First-principles data

Pr$_4$GaGe$_3$ (Pmm2, no. 25)
functional: r2SCAN+rVV10
remark: 4f levels left out
calculated electronic band gap: 0.00 eV

PaCF (C2/m, no. 12)
functional: DFT (r2SCAN)
theoretical density: 10.19 g/cm^3
energy relative to competing phases: 10 meV/atom
cohesive energy (E$_{coh}$): 6.96 eV/atom

CuCrTiSe$_4$ (Imma, no. 74)
functional: r2SCAN, with independent particles
extinction coefficient κ of the film at a wavelength of 365 nm: 1.86
Re(ñ) of the film at 365 nm: 2.85

rhombohedral antimony telluride (R$\bar{3}$m, no. 166)
functional: r2SCAN's bands fitted to HSE06's (with spin-orbit coupling)
HSE06+SOC band gap of the bands used: 0.07 eV